DFT results

Within DD-PBE0, SrCaWO₅ (P1, no. 1) is found to have a calculated band gap of 6.11 eV.
The (110) surface of YSO (Cmce, no. 64) (film 5.1 angstroms in thickness) was studied in DFT-r2SCAN, where its EA equals 2.37 eV.
The point defect Arᵢ⁰ in ScHfSb (P4/nmm, no. 129) (24 atoms per supercell, pure elements as reference) was studied in PET-OMat-S (machine-learned potential), where its energy of formation equals 3.69 eV.
Cu substituting for Ag in Pd2AgSe4 (I41/amd) (1 in 4) was studied in MACE-MPA-0 (machine-learned potential), where its substitutional energy equals -0.13 eV.
The point defect Pb_Sb in a sheet of ScSbSe₃ (substituted fraction x = 1/4) was studied in DFT-r2SCAN, where its calculated max. energy gap near EF equals 0.943 eV and its calculated E_gap (HOMO-LUMO) equals 0.000 eV.
Bi substituting for As in BaHfAs2O8 (P-3) (1 in 6) was studied in DD-RSH-CAM, where its calculated E_gap (HOMO-LUMO) equals 5.684 eV.
Within DFT (LDA), the (101) surface of Hf₂TiGe₂ (P4/mbm, no. 127) (film 9.8 angstroms in thickness) (remark: doubtful: it includes the strain energy of another functional's geometry) is found to have a surface formation energy of 2.49 J m⁻².
Within optB88-vdW, W substituting for Ti in half-Heusler TiPtGe (F-43m) (1 in 8) (remark: doubtful: the moment doesn't fit the electron count, so bands are partly filled on this k-mesh) is found to have a total spin moment ms of the cell of 1.665 Bohr magnetons and a maximum site-projected spin moment of 0.756 Bohr magnetons.
The (010) surface of K₄ThO₄ (C2/m, no. 12) (film 3.7 angstroms in thickness) was studied in HSEsol+SOC, where its calculated minimum vertical band gap equals 2.171 eV.
Within DFT-PBEsol, ordered Cd₀.₈Zn₀.₂Se (R3m, no. 160) is found to have an E_f of -0.57 eV atom⁻¹.
Within DFT-PBEsol, the (112̄0) surface of KPbP (P6₃mc, no. 186) (film 4.1 angstroms in thickness) is found to have an E_vac − E_VBM of 3.12 eV.
Li₄SrAs₂ (R3̄m, no. 166) was studied in HISS, where its calculated minimum vertical band gap equals 2.470 eV and its hole conductivity effective mass (directional harmonic mean) equals 0.376 m_0.
Within DFT-r2SCAN, the point defect V_Hf⁰ (next to 5 Ge, 5 Hf and 5 Ti) in ordered Hf₂.₅Ti₂.₅Ge₃ (Amm2, no. 38) (32-atom supercell) is found to have an average DOS within approximately ±0.4 eV of the Fermi level of 0.570 states/eV per atom.
Ti substituting for V in CaV2O6 (C2/c) (1 in 8) was studied in DD-RSH-CAM, where its calculated max. energy gap near EF equals 5.534 eV, its calculated E_gap (HOMO-LUMO) equals 5.534 eV, its total spin moment ms of the cell equals 1 Bohr magnetons and its maximum site-projected spin moment equals 0.852 Bohr magnetons.
Within DFT-HSE06, the (100) surface of Au₂In (Cmc2₁, no. 36) (film 4.4 angstroms in thickness) is found to have a calculated band gap of 0.00 eV.
The point defect Zrᵢ⁰ in caesium zirconium chloride (Cs₂ZrCl₆) (Fm3̄m, no. 225) (36-atom supercell) was studied in DFT-PBEsol (remark: doubtful: the moment doesn't fit the electron count, so bands are partly filled on this k-mesh), where its total spin moment ms of the cell equals 2.234 Bohr magnetons and its maximum site-projected spin moment equals 0.875 Bohr magnetons.
Within DFT-PBEsol, the (10-10) surface of BaTiV2O8 (P-3m1) (9.5 Å film) is found to have an E_vac − E_VBM of 7.31 eV.
Within DFT-r2SCAN, the point defect V_Y⁰ in YRh₇ (Fm3̄m, no. 225) (32-atom supercell) is found to have a mean radial displacement of the defect's first coordination shell (positive outward) of -0.124 Å and a largest displacement of a host atom of 0.124 Å.
Mg₂Pt₅Au (Pbam, no. 55) was studied in SCAN+rVV10, where its average DOS within approximately ±0.4 eV of the Fermi level equals 0.678 states/eV per atom.
Within HSE12, the (110) surface of CaBiO₂I (Cmcm, no. 63) (film 10.5 angstroms in thickness) is found to have an E_vac − E_VBM of 6.22 eV.
Within vdW-DF2, the point defect V_Mo⁰ in ordered W₀.₇₅Mo₀.₂₅N (Pmn2₁, no. 31) (32 atoms per supercell, pure elements as reference) (remark: doubtful: it includes the strain energy of another functional's geometry) is found to have an energy of formation of -3.72 eV.
The (10-10) surface of CoSn8 (P-62m) (20.8 Å film) was studied in DFT-HSE06, where its workfunction equals 4.30 eV.
Hf substituting for Nb (6-fold site) in Nb3Si2 (P4/mbm) (1 in 18) was studied in DFT-r2SCAN, where its length of lattice vector a equals 6.739 Å, its cell length c equals 3.519 Å, its ⟨d⟩ from the doped site to its 6 NNs equals 2.687 Å and its atomic volume change ΔΩ/Ω0 equals 0.625 %.
Within WC, the (0001) surface of Ti₃Mo₂ (R3̄m, no. 166) (film 4.6 angstroms in thickness) is found to have an average DOS within approximately ±0.2 eV of the Fermi level of 1.515 states/eV per atom.
Within DFT-PBEsol, Sc₃SbSe₂ (C2/c, no. 15) is found to have a lowest optical-branch frequency at the BZ center (negative for an imaginary mode) of 68.21 cm⁻¹.
Within r²SCAN+D3(BJ), Ta2NbSe6H3 (Cm) is found to have a hole conductivity effective mass (directional harmonic mean) of 0.963 m_0, a Voigt–Reuss–Hill shear modulus of 34.79 GPa, an isotropic Young's modulus in the Voigt–Reuss–Hill (VRH) scheme of 86.01 GPa, a mixing energy relative to TaSe₂H and NbSe₂H in the R3m structure of -0.721 meV/atom and a Poisson's ratio (Hill) of 0.236.
A film with its surfaces parallel to the (010) planes of Ti₄Fe₂As₃ (~11 Å thick ({10-10} of the parent hexagonal lattice), outermost Ti replaced by Hf) was studied in DFT-HSE06, where its magnetic moment per atom equals 0.47 μB/atom.
InSbS (Cm, no. 8) was studied in rev-vdW-DF2, where its E_f equals -0.35 eV atom⁻¹.
ordered CdS₀.₈Se₀.₂ (R3̄m, no. 166) was studied in MACE-MPA-0 (machine-learned potential), where its V/N equals 21.4 A^3/atom.
The (100) surface of Ca3Cu2Al7 (C2/m) (13.5 Å film) was studied in DFT-HSE06, where its workfunction equals 3.55 eV.
Within DFT-HSE06, the (110) surface of FeAs₄ (C2/m, no. 12) (film 10.5 angstroms in thickness) is found to have a calculated minimum vertical band gap of 0.820 eV.
Within DFT-r2SCAN, the point defect Zr_Ti in Ta₅Ti₂C₇ (R3̄m, no. 166) (with 25% zirconium) is found to have a length of lattice vector a of 3.151 Å, a cell length c of 53.96 Å, a ⟨d⟩ from the doped site to its 6 NNs of 2.306 Å and an atomic volume change ΔΩ/Ω0 of 1.741 %.